Simulation summary

initially bare monoclinic ZrO2(-111), then modified (O replaced by 2 Cl: 0.8 per nm²), recoil ejection of Cl from the surface, kick along the outward normal to the Cl atom, which has 2 Cl-Zr bonds to the surface and lies 0.16 Å below the highest atom, 1.33 nm² cell at 0 K, one trajectory after a recoil of 6.208 eV by r²SCAN molecular dynamics -> magnetic moment within the Cl's atomic spheres (at 9.18 fs) 0.00 μB, magnetic moment within the Cl's atomic spheres (at 19.38 fs) 0.00 μB, magnetic moment within the Cl's atomic spheres (at 28.8 fs) 0.00 μB, magnetic moment within the Cl's atomic spheres (at 41.38 fs) 0.00 μB, magnetic moment within the Cl's atomic spheres (at 55.44 fs) 0.00 μB, magnetic moment within the Cl's atomic spheres (at 68.3 fs) 0.00 μB